Computed values

## ordered Si0.5Ge0.25Sn0.25 (No. 160), biaxially strained by +1.5% in the (10-10) plane
PBE results
density of electronic states g(E) within roughly 0.2 eV on either side of the Fermi level: 0.065 states/eV per atom
strain energy per atom: 4.406 meV/atom
avg. in-plane stress (+ = tension): 1.899 GPa

## AcCl3 (actinium(III) chloride) (No. 176), in the AcBr3 lattice
r2SCAN+D4 results
conduction-band effective mass: 1.25 m₀